{"compound": "Sc6Nb3C8", "space_group": "P1", "method": "r²SCAN", "density [g/cm³]": 4.83, "energy above competing phases [meV/atom]": 13, "cohesive energy [eV/atom]": 6.85, "states at Fermi level [per eV per atom]": 0.09}
{"compound": "LiY15In15AsO48", "space_group": "P1", "method": "HSE06", "theoretical band gap [eV]": 4.11}